DFT results

diamond cubic Si (Fd-3m), interstitial Au, charge 0, spin 1/2, about Td symmetry, nucleus: Si with 4 Si at 2.35 to 2.36 Å, 4.55 Å from the atom with the most spin, mean of 12 alike by DD-PBE0 on HSE06 geometries (remark: this charge is never the stable one; probably depends on the cell's size) => local spin population from Voronoi analysis 0.010 electrons